r2SCAN ΔSCF on HSE06 geometries gives an O atom (bonded to 2 Si at 1.64 to 1.66 Å with an angle of 142°; 3.2 Å from the defect's centre; at the Si/SiO2 interface at the channel's upper face) at interstitial H (charge -1; 2.8 Å into the amorphous SiO2 from the Si/SiO2 interface at the channel's upper face) in a stack of ZrO2/SiO2 on Si(001) (remark: atoms' shifts narrowly missed their lab check; one small model of the interface; atoms move off their sites) an O 1s core-level shift (CLS) referenced to the mean binding energy within the a-SiO2 on the channel's upper side in the absence of the defect of -1.08 eV.